First-principles data

HgBe2SeTe2 (space group C222) by optB88-vdW => mean density of states in a window of roughly ±0.2 eV centred on EF 0.039 states/eV per atom
SrCaNi2Al6 (space group Amm2) by r2SCAN+rVV10 => mean density of states in a window of roughly ±0.2 eV centred on EF 0.469 states/eV per atom
D022 VPt3 (space group I4/mmm) by optB88-vdW => mean density of states in a window of roughly ±0.2 eV centred on EF 0.895 states/eV per atom, mean Fermi speed 3.214 10⁵ m/s, degree of spin polarisation around EF 31.63 %, largest local spin magnetic moment μ_spin 0.693 μ_B; vs experimental value: VPt3 (phase not stated): ordered moment = 1 μB (for V, 1.7 K, atomically ordered)
SnAsTe3 (space group P21/m) by rev-vdW-DF2 => mean density of states in a window of roughly ±0.2 eV centred on EF 0.438 states/eV per atom
CrCu2ZnN (space group P4/mmm), -4.5% (001) biaxial strain by HSE06 => mean density of states in a window of roughly ±0.2 eV centred on EF 0.166 states/eV per atom, degree of spin polarisation around EF -22.32 %, largest local spin magnetic moment μ_spin 2.801 μ_B
WTi2Se6 (space group P-6m2) by TM => mean density of states in a window of roughly ±0.2 eV centred on EF 0.251 states/eV per atom
Sn2TiTe2Se4 (space group C2/m), -2% (001) biaxial strain by HSE06 => mean density of states in a window of roughly ±0.2 eV centred on EF 0.101 states/eV per atom
VZrCN (space group R3m) by PBEsol => mean density of states in a window of roughly ±0.2 eV centred on EF 0.439 states/eV per atom, mean Fermi speed 4.089 10⁵ m/s
Cd3GeO (space group Pm-3m), with the lattice vectors of Ca3GeO by HSE06 => mean density of states in a window of roughly ±0.2 eV centred on EF 0.316 states/eV per atom
VNi (space group P4/mmm), +0.5% strain applied along the [001] axis by rSCAN => mean density of states in a window of roughly ±0.2 eV centred on EF 0.883 states/eV per atom, mean Fermi speed 3.757 10⁵ m/s
La2PtP2 (space group P63/mmc), on the lattice of La2PtAs2 by HSE06 => mean density of states in a window of roughly ±0.2 eV centred on EF 0.084 states/eV per atom
δ-AuSn (space group P63/mmc), +1.5% uniaxial strain along [0001], other dimensions held by HSE06 => mean density of states in a window of roughly ±0.2 eV centred on EF 0.300 states/eV per atom, mean Fermi speed 12.96 10⁵ m/s
MnAl6Sn2 (space group P-62m) by PBEsol => mean density of states in a window of roughly ±0.2 eV centred on EF 0.300 states/eV per atom, degree of spin polarisation around EF 2.59 %, largest local spin magnetic moment μ_spin 0.632 μ_B, MAE per atom (> 0 for easy axis) 0.001 meV atom⁻¹, MAE density (easy axis if positive) 0.011 MJ/m³, M_orb for the most magnetic atomic species 0.002 μ_B
LuScSi (space group I4/mmm) by PBEsol => mean density of states in a window of roughly ±0.2 eV centred on EF 1.209 states/eV per atom
Y3SnC (space group Pm-3m) by WC => mean density of states in a window of roughly ±0.2 eV centred on EF 0.447 states/eV per atom
BaNiGe3 (space group I4mm) by r2SCAN => mean density of states in a window of roughly ±0.2 eV centred on EF 0.359 states/eV per atom